crystal & space group & method & result \\
\hline
rhombohedral Ba$_3$Sb$_2$ (tribarium diantimonide) & R$\bar{3}$c, No. 167 & r2SCAN+rVV10 & basal-plane hole effective mass 1.6 m_e; c-axis hole effective mass 1.8 m_e \\
monoclinic H27 N8 Na2 P3 & P2$_1$/m, No. 11 & r2SCAN+rVV10 & hole effective mass along the b axis 1.6 m_e; hole mass along an axis tilted 9° from [101] 14 m_e \\
rhombohedral K1 Nd1 S2 & R$\bar{3}$m, No. 166 & r2SCAN+rVV10 & basal-plane hole effective mass 0.68 m_e; c-axis hole effective mass 3.2 m_e \\
rhombohedral Mg1 O12 Pu3 Rb2 & R$\bar{3}$m, No. 166 & r²SCAN & basal-plane hole effective mass 12 m_e \\
monoclinic Ce1 N6 Np2 Sr3 & C2/m, No. 12 & r²SCAN & hole mass along an axis tilted 20° from [101] 2.6 m_e; hole effective mass along the b axis 2.9 m_e; hole mass along an axis tilted 22° from [10$\bar{1}$] 4.8 m_e \\
tetragonal Ba4 F10 Pb1 & I4/mmm, No. 139 & r²SCAN & basal-plane hole effective mass 3.8 m_e \\
monoclinic C$_9$H$_{11}$NO$_4$S & P2$_1$, No. 4 & r2SCAN+rVV10 & hole effective mass along the b axis 3.0 m_e; hole mass along an axis tilted 4° from [101] 26 m_e \\
hilgardite-3A (Ca2B5O9Cl·H2O) & P1 & r²SCAN & m$_h$* (5° from b) 8.5 m_e; m* of holes at 18° from the c-axis 22 m_e \\
K3Pr2PmO6 & C2/m & r²SCAN & hole band mass in a direction inclined at 2° to [100] 2.5 m_e; hole effective mass along the b axis 2.6 m_e; m$_h$* (2° from c*) 9.0 m_e \\
monoclinic C$_8$H$_{16}$N$_2$O$_2$S$_2$ & P2$_1$/c, No. 14 & r2SCAN+rVV10 & hole effective mass along the a axis 4.6 m_e; hole effective mass along the b axis 7.6 m_e \\
rhombohedral Ba6 N2 Te3 & R$\bar{3}$c, No. 167 & r2SCAN+rVV10 & basal-plane hole effective mass 3.3 m_e; c-axis hole effective mass 1.0 m_e \\
monoclinic Bi1 Ho2 Te6 Tl3 & C2/m, No. 12 & r2SCAN+rVV10 & m* of holes at 5° from the c-axis 0.21 m_e; hole effective mass at 5° from the a* axis 0.33 m_e; hole effective mass along the b axis 0.38 m_e \\